r²SCAN run on mullite-type Al4Bi2O9, H substituting for O (site 3 of 4), site fraction 1/18 finished: substitution energy E_sub = 6.15 eV